Calculated properties

formula, space group, case, theory, remark, result
KCdSb (100) surface, No. 129, 11.9 Å thick film, r2SCAN+D4, doubtful: it includes the strain energy of another functional's geometry, surface energy 0.44 J/m2
WMo₂, No. 12, "Pb substitutional on Mo (Pb_Mo) (next to 4 Mo and 4 W), Pb doping level: 25%", DFT (r2SCAN), -, density of states within about 0.4 eV of the Fermi level 0.582 states/eV per atom